Simulation summary

Within r2SCAN+rVV10, monoclinic Nb$_{2}$Se$_{3}$(10-1) deposited on orthorhombic Cu$_{2}$SnTe$_{3}$(010) is found to have a work of separation of 0.29 J/m², a shortest distance across of 2.63 Å and a contact potential of 0.31 eV.
Fddd TiGe2(111) on Pnma GeSe(100) was studied in r2SCAN+rVV10, where its shortest distance across equals 2.71 Å and its interface dipole equals 0.09 eV.
Within HSE06 with spin–orbit coupling, GaAs0.9375P0.0625/GaAs0.8125P0.1875 on GaAs(001) is found to have an electron barrier from the first layer into the second of 0.065 eV, a hole barrier from the first layer into the second of 0.040 eV, a calculated first layer's gap of 1.354 eV and a calculated second layer's gap of 1.459 eV.
the ZnO(10-10)/FeAl interface was studied in r2SCAN with HSE06 band edges (remark: this method failed its lab check), where its electron barrier equals -0.43 eV and its hole barrier equals 2.93 eV.
Within r2SCAN+rVV10 with HSE06 band edges, a cubic LuRh$_{2}$(110) contact on cubic La$_{2}$Hf$_{2}$O$_{7}$(110) (remark: this method failed a lab check: a barrier's change between two metals on one substrate) is found to have an electron barrier of 2.17 eV and a hole barrier of 3.74 eV.
Within r2SCAN+rVV10, hexagonal Nb$_{4}$AlC$_{3}$(0001) deposited on cubic LaNi$_{2}$(100) is found to have a work of separation of 3.40 J/m², a shortest distance across of 2.30 Å and a contact potential of 0.78 eV.
a β-Ta$_{2}$N(0001) contact on hexagonal GaS(0001) was studied in r2SCAN+rVV10 with HSE06 band edges (remark: this method failed a lab check: a barrier's change between two metals on one substrate), where its electron barrier equals 1.49 eV and its hole barrier equals 0.79 eV.
Within r2SCAN+rVV10, trigonal Zr$_{5}$Te$_{6}$(10-10) deposited on rhombohedral Pt$_{3}$Te$_{4}$(0001) is found to have a work of separation of 0.61 J/m², a shortest distance across of 2.83 Å and a contact potential of -0.52 eV.
Within r2SCAN+rVV10, Fm-3m TmN(100) on Pnma MoO3(100) is found to have a work of separation of 0.96 J/m², a shortest distance across of 2.35 Å and an interface dipole of -2.71 eV.
1L-MoSeTe/1L-MoSi$_{2}$N$_{4}$ was studied in r2SCAN+rVV10 with HSE06 band edges, where its electron barrier from the lower sheet into the upper equals 0.230 eV.
Within r2SCAN+rVV10, tetragonal TeO$_{2}$(110) deposited on cubic Fe(110) (remark: this method missed its lab check) is found to have an electronic permittivity of the film along the normal of 5.03.
Within HSE06 with spin–orbit coupling, the Si$_{0.75}$Ge$_{0.25}$–Ge heterointerface on a (110) Si$_{0.75}$Ge$_{0.25}$ substrate is found to have an electron barrier from the first layer into the second of 0.203 eV, a hole barrier from the first layer into the second of -0.806 eV, a calculated first layer's gap of 1.035 eV and a calculated second layer's gap of 0.432 eV.
YTe on α-Ga2O3(0001) was studied in r2SCAN with HSE06 band edges (remark: this method failed its lab check), where its electron barrier equals -0.03 eV and its hole barrier equals 4.65 eV.
a Rh(001) coating on polar orthorhombic hafnia-type HfO$_{2}$(100) was studied in r2SCAN+rVV10, where its spacing equals 1.56 Å.
Within HSE06 with spin–orbit coupling, the AlAs$_{0.8125}$P$_{0.1875}$–Al$_{0.4375}$Ga$_{0.5625}$As heterointerface on a (110) GaAs substrate is found to have an electron barrier from the first layer into the second of 0.346 eV, a hole barrier from the first layer into the second of -0.411 eV, a calculated first layer's gap of 1.986 eV and a calculated second layer's gap of 1.921 eV.
the Si(001)/Ti interface was studied in r²SCAN, where its interface energy equals -1.35 J/m².
Within HSE, O as an interstitial at the interface of TiSi(101) on Si(001) (1.69×10¹⁴ per cm²) (remark: another sort of site lies lower; an idealized interface; the same calculation in r2SCAN failed its lab check) is found to have an electron barrier of 0.52 eV and a hole barrier of 0.64 eV.
the AlGaN$_{2}$(0001)/NbGe$_{2}$ interface was studied in r²SCAN, where its interface energy equals 2.00 J/m².
the 4H-SiC–Zr$_{0.6}$Hf$_{0.4}$O$_{1.22}$N$_{0.52}$ interface was studied in r2SCAN with hybrid band edges (remark: a learned potential made the glass; this method failed a lab check: barrier for electrons), where its electron barrier equals -0.174 eV.
CsCl-type PrCd(100) deposited on anti-bixbyite Mg$_{3}$P$_{2}$(100) was studied in r2SCAN+rVV10 (remark: this method failed a lab check: work of separation), where its work of separation equals 2.02 J/m².
Within r2SCAN+rVV10, hexagonal Yb$_{3}$Si$_{5}$(10-10) deposited on 4H-CdBr$_{2}$(0001) [4H polytype] is found to have a shortest distance across of 3.06 Å and an interface dipole of -0.53 eV.
Within r²SCAN, a Pd$_{3}$Y/SiO$_{2}$ stack (remark: a learned potential made the glass) is found to have an effective work function of 4.104 eV, a work function of the parted electrode of 3.530 eV and a unrelaxed work of separation of 1.334 J/m².
F-43m ZnS(100) on P63mc BeO(10-10) was studied in r2SCAN+rVV10, where its work of separation equals 0.48 J/m², its shortest distance across equals 2.03 Å and its interface dipole equals 1.00 eV.
Within r2SCAN+rVV10, orthorhombic Ni$_{3}$B(011) deposited on rhombohedral GeTe(11-20) is found to have a shortest distance across of 2.28 Å and an interface dipole of 0.17 eV.